1. Sb in place of one Al atom in the top plane of the Al/Ir-terminated IrAl(110) surface: RPBE on rescaled rev-vdW-DF2 geometries (remark: the same calculation in rev-vdW-DF2 missed its lab check on pure metals) energy change on replacing one aluminum atom with antimony drawn from gaseous SbH$_{3}$ less 3/2 H$_{2}$, the removed atom going to solid aluminum -0.74 eV, energy of the impurity at this site relative to the same kind of site 4.4 Å deep (negative means more stable here) -3.45 eV